Simulation summary

RPBE on r2SCAN geometries predicts that Zn on Rh's site in RhAl (Pm-3m) (remark: not checked against measurements) has a dissolution energy of Zn with elemental bulk Zn and Rh as reference states of 2.66 eV.
DD-RSH-CAM predicts that Sb_{P} in ordered In0.25Al0.75P (P-43m) (an ordered alloy) has a donor level (+1/0) above Ev of 0.17 eV and a donor level (+1/0) below Ec of 2.37 eV.